DFT results

1. amorphous In-Ga-Zn oxide (In:Ga:Zn = 2:3:1), Ga atom (neighbours O at 1.85, 1.88, 1.89 and 1.91 Å; nearest metal Zn at 2.93 Å; 2.15 Å from the defect) at an O vacancy (charge +2; the missing O was bonded to 1 In and 2 Ga; nearest metals Ga at 1.9 Å, In at 2.0 Å, Ga at 2.2 Å, In at 2.9 Å and Ga at 3.6 Å): r²SCAN ΔSCF (remark: not checked against measurements; a learned potential made the glass; includes a lasting rearrangement of the glass; without the cell's charged background, about 0.2 eV higher per unit of positive charge) Ga 2p chemical shift in binding energy, referenced to the average of all Ga sites in the defect-free film 0.40 eV
2. a-GaZnO (Ga:Zn = 1:5), Zn atom (with a share of the trapped electrons; neighbours O at 1.87 and 2.02 Å; nearest metal Zn at 2.44 Å; 3.09 Å from the defect) at interstitial H (charge -1; as a hydroxyl; nearest metals Zn at 2.4 Å, Zn at 2.5 Å, Zn at 2.5 Å, Zn at 2.8 Å and Zn at 3.1 Å): LAK on r²SCAN geometries (remark: such values missed their lab check; a learned potential made the glass; it may ionize in a larger cell; metals trap two of the electrons, and in HSE06 such forms are almost never as stable as charge +1) QCC C_Q for Zn-67 36.8 MHz, EFG tensor asymmetry 0.71